First-principles data

Crystal & Symmetry & System & Method & Remark & Result \\
\hline
the reaction cyclo[C(C(CH2)(CH3))CHCHC(CH3)CHCH]* → cyclo[C(C(CH)(CH3))CHCHC(CH3)CHCH]* + H* on Ru(10-11) & - & - & r2SCAN+rVV10//rev-vdW-DF2 & not checked against measurements & reaction energy (each species adsorbed separately) -0.25 eV \\
diamond cubic Si & Fd-3m & Be on Si's site, in its lowest form at each charge & DD-r2SCAN & the spin is unsure & lowest principal value of the elastic dipole (positive if it expands the crystal) (charge 0) -6.2 eV; middle principal value of the elastic dipole (positive if it expands the crystal) (charge 0) -6.2 eV; highest principal value of the elastic dipole (positive if it expands the crystal) (charge 0) 1.6 eV \\
melt-quenched amorphous InGaZnO$_4$ (quench rate 3 K/ps) & - & O atom (bonded to 1 In, 1 Ga and 1 Zn; 2.83 Å from the defect) at an O vacancy (charge +2; the missing O was bonded to 3 In; nearest metals In at 2.2 Å, In at 2.3 Å, In at 2.4 Å, Zn at 2.8 Å and Ga at 3.4 Å) & r²SCAN & such values missed their lab check; a learned potential made the glass; includes a lasting rearrangement of the glass & quadrupole coupling C_Q of ¹⁷O 6.04 MHz; field-gradient asymmetry η 0.87 \\
am-SiO$_2$ with a surface concentration of 4.1 Si-CH$_3$ moieties per nm² & - & Cl atom (in BCl2; bonded to B; one of 2 alike) of reacted BCl3 (split into CH3BCl2 (with CH3 from the slab, with no bond to the surface) and Cl (on Si)), θ = 0.69 nm⁻² & HSE06 ΔSCF on r2SCAN+rVV10 geometries & its lab check passed, but had no case like this; one small patch, and a learned potential made the glass; other products may be lower & core-level Cl 2p3/2 binding energy (from the vacuum level of the adsorbate-free surface, calibrated to one measured line) 205.39 eV \\